Computed values

| formula | system | theory | remark | result |
|---|---|---|---|---|
| reaction Ru(cymene)(tmm)* + O* → Ru(cyclo[C(CH(CH3)2)CHCHC(CH2)CHCH])(tmm)* + OH* on Ru(0001) | cymene: p-cymene, tmm: trimethylenemethane | r²SCAN+rVV10//rev-vdW-DF2 | this method puts whole depositions too far uphill | reaction energy for separately adsorbed reactants and products -2.80 eV |
| NbI5* + Si* → NbI4* + SiI* on Si-terminated NbSi2(10-12) | - | r²SCAN+rVV10//rev-vdW-DF2 | this method puts whole depositions too far uphill; the surface itself rearranges; a pose with a barely broken bond is lower | reaction energy for separately adsorbed reactants and products -1.60 eV |
| step in which adsorbed WF6 and adsorbed B react to give adsorbed WF5 and adsorbed BF on W(110) | - | rev-vdW-DF2 | this method puts whole depositions too far uphill; an adsorbed state has a lower form, perhaps behind a barrier | reaction energy for separately adsorbed reactants and products -2.42 eV |
| Al(N(CH3)2)I* → Al(N(CH3)2)* + I* on the Al/Sc-terminated Al3Sc(111) surface | - | RPBE//rev-vdW-DF2 | this method puts whole depositions too far uphill | reaction energy for separately adsorbed reactants and products -0.14 eV |
| surface decomposition of SiHCl2* to SiCl2* + H* on the Si termination of Mo3Si(110) | - | r²SCAN+rVV10//rev-vdW-DF2 | not checked against measurements | reaction energy for separately adsorbed reactants and products 0.17 eV |
| TiN(111), with a full layer of O in the places of the next N, and H on one O in three | reaction O-H* + butanal → O-(butanal·H)*, 0.93 nm² cell | r²SCAN+rVV10 | not checked against measurements | reaction energy before product desorption, relative to the separated reactants, with the surface annealed -0.89 eV |
| the reaction MoO(NH2)Cl4* → MoO(NH)Cl4* + H* on Mo/N-terminated β-Mo2N(001) | - | optB88-vdW//rev-vdW-DF2 | this method puts whole depositions too far uphill | reaction energy for separately adsorbed reactants and products 0.21 eV |
| dissociation of adsorbed cyclo[C(CH2CH3)(SiI3)CHCHCHCH] into adsorbed EtCp and SiI3 on the Ru/Si-terminated (110) surface of CsCl-type RuSi | - | rev-vdW-DF2 | not checked against measurements | reaction energy for separately adsorbed reactants and products -1.98 eV |
| Al2O3(0001) (α phase, bare surface) | etch step HBr(g) → Br (on 1 Al) + H (on 1 O) (HBr splitting its H-Br bond, starting over Al and O), surface area of 1.37 nm² per cell | HSE06-D3(BJ)//r²SCAN+rVV10 | not checked against measurements | ΔE from the separated reactants to the product -2.23 eV; relative energy of the most energetically favourable product found for the same dissociation (separated reactants taken as zero, bonding possibly unlike that in the equation) -2.31 eV |
| the reaction AlH3Cl* + MoCl3* → MoHCl3* + AlH2Cl* on Mo(110) | - | RPBE//rev-vdW-DF2 | this method puts whole depositions too far uphill; a bond is so stretched that an adsorbate may be little more than its pieces | reaction energy for separately adsorbed reactants and products -0.93 eV |
| 2×1-reconstructed Si(100) with both atoms of each dimer terminated by one H apiece | reaction MoCl5 → MoCl5* (in which the surface's Si-Si bond parts), A = 1.18 nm² per cell | r²SCAN+rVV10 | not checked against measurements; other bonds change too | reaction energy to the adsorbed products, relative to the separated reactants -0.41 eV |
| reaction Al(CH3)2Cl* + CuI* → Al(CH3)2ClI* + Cu* on the Al-terminated θ-CuAl2(001) surface | - | r²SCAN+rVV10//rev-vdW-DF2 | this method puts whole depositions too far uphill; the surface itself rearranges | reaction energy for separately adsorbed reactants and products 0.30 eV |
| methylated a-SiO2 (SiOCH model) with 2.8 Si-CH3 and 1.4 OH per nm² | reaction O-H* + SiMe(NMe2)3 → O-SiMe(NMe2)2* + HNMe2 (SiMe(NMe2)3 = tris(dimethylamino)(methyl)silane), A = 1.45 nm² per cell | rev-vdW-DF2//r²SCAN+rVV10 | not checked against measurements; one patch of a glass that a learned potential made; the slab may have a lower form | reaction energy to the adsorbed products, relative to the separated reactants -1.40 eV; reaction energy from the separated reactants to the separated products -1.06 eV; energy cost of desorbing the volatile by-product 0.34 eV |
| bridged organosilica glass (SiCOH) with 25% CH2 and 75% O bridges (simulated as Si32C16O48H32) | reaction Si-C + H2O → Si-OH + H-C of one molecule with one Si-C bond, 3-bond average, typical sites | r²SCAN on r²SCAN+rVV10 geometries | the same calculation in r2SCAN+rVV10 missed its lab check on reaction energies; the glass is a bond-switching model | energy of reaction from the separated gas molecule and glass, negative when energetically favored -0.16 eV |
| amorphous Si3N4 terminated with 4.3 F atoms and 4.3 NH groups per nm² | etch step (*N)SiF3 + HF(g) + HF(g) → *NH + HF(g) + SiF4(g) (HF breaking the last Si-N back bond, with a second HF as the proton's relay; once the site has reacted with 2 HF), reacting Si initially has nearest neighbors F at 1.57, 1.57 and 1.58 Å and N at 1.68 Å and loses its bond to the one at 1.68 Å, 1.16 nm² cell | r²SCAN+rVV10 | not checked against measurements; its edge-sharing tetrahedra may be unusually reactive; one patch of a glass that a learned potential made; one site of one small amorphous model; the reference surface relaxed to a lower form; the surface is metastable, as it has a lower form | reaction energy from separated reactants to separated products -0.42 eV; energy of the adsorbed products relative to the separated reactants -1.20 eV; energy required to desorb both gaseous products 0.79 eV |
| fluorinated (-111)-oriented slab of monoclinic ZrO2 with 18.0 × 10¹⁴ fluorine atoms per cm² | ligand transfer F* + Hacac → acac* + HF, which hands acac to a top Zr atom (originally bonded to 5 F and 3 O), surface area of 1.33 nm² per cell | ωB97M-V//r²SCAN+rVV10 | not checked against measurements; other bonds change too; the starting site has a lower form; the surface is metastable, as it has a lower form | reaction energy from the separated reactants to the separated products -0.37 eV; reaction energy before product desorption, relative to the separated reactants -1.03 eV; energy of the desorbed gaseous product relative to its adsorbed state 0.66 eV |